Calculated properties

crystal, space group, theory, shear modulus [GPa], Young's modulus [GPa], expt.
In2TiO5, Pnma, r2SCAN meta-GGA, 81, 213, -
Ca9Mg4Ni, P63/mmc, r2SCAN meta-GGA, 12, 31, -
α-B2O3, P3121, r²SCAN+U, 50, 113, "B2O3 (amorphous, glass): shear modulus 6.7 GPa (ultrasonic), Young's modulus 17.4 GPa (ultrasonic)"
orthorhombic NiGe, -, r2SCAN meta-GGA, 70, 182, -